DFT results

rhombohedral lanthanum iridium tin antimonide (LaIr4Sn3Sb9) (R3)
functional: HSE06
calculated band gap: 0.47 eV